Computed values

Task: estimate the DFT-r2SCAN result for tetragonal ordered Sr3Ge0.75Si0.25O2 (space group P42/nmc).
Answer: bulk modulus B_0 55 GPa

Task: estimate the r²SCAN+D4 result for monoclinic In2Se7 (space group P21/c).
Answer: net magnetization 0.0 Bohr magnetons per atom

Q: What does DFT-PBEsol give for MgTiN2 (space group R-3m)?
A: The atomic volume is 10 A^3/atom.

Q: What does r²SCAN+rVV10 give for tetragonal SrPd(CN)4 (space group I4/m)?
A: The calculated direct band gap is 4.41 eV.

Q: What does DFT-HSE06 give for TaO(AsO4) (space group Cmc21)?
A: The calculated energy band gap is 5.0 eV.

Q: What does DFT-r2SCAN give for hexagonal CuTa3S6 (space group P6322)?
A: The net magnetization is 0.0 Bohr magnetons per atom.

Q: What does DFT-HSE06 give for tetragonal GdZr6MoO16 (space group I422)?
A: The calculated energy band gap is 2.6 eV.

Q: What does r²SCAN+rVV10 give for tetragonal LiIn5Se8 (space group P-42m)?
A: The density ρ is 5.14 g/cm³, the decomposition energy (negative if stable) is 11 meV atom⁻¹ and the atomisation energy per atom is 3.37 eV per atom.

Q: What does DFT-r2SCAN give for the (010) face of orthorhombic ZrSn3O8 (space group Pmn21)?
A: The VBM depth below vacuum is 7.9 eV.

Task: estimate the DFT-r2SCAN result for hexagonal Sr5In2Al3Sn (space group P-6m2).
Answer: net magnetization 0.0 Bohr magnetons per atom

Q: What does DFT-r2SCAN give for monoclinic LiSr2Mg2AlN4 (space group P21/c)?
A: The atomic volume is 14 A^3/atom.

Q: What does DFT-r2SCAN give for rhombohedral K4Mo14N21 (space group R3)?
A: The atomic volume is 13 A^3/atom.

Q: What does DFT-r2SCAN give for the (0001) face of rhombohedral CsBe2ScAl6V2O18 (space group R-3m)?
A: The ionization potential (semilocal DFT) is 5.97 eV and the E_vac − E_CBM (semilocal DFT) is 2.89 eV.

Task: estimate the DFT-HSE06 result for tetragonal Li2MgNiAs2 (space group I-42d).
Answer: calculated energy band gap 1.1 eV

Task: estimate the r²SCAN+rVV10 result for CsZr8W60Bi8 (space group Cmmm) (remark: the magnetic order is undecided).
Answer: maximum on-site magnetic moment 0.57 μ_B, magnetization 0.02 T, magnitude of the spin polarisation of the Fermi-level density of states 4 % and E(lowest non-FM order) − E(FM) 0.0 meV per magnetic atom

Task: estimate the r²SCAN+U+rVV10 result for monoclinic cupric oxide (space group C2/c).
Answer: formation enthalpy -0.8 eV per atom
As measured, CuO (C2/c) has a formation enthalpy of -157.3 kJ/mol (monoclinic).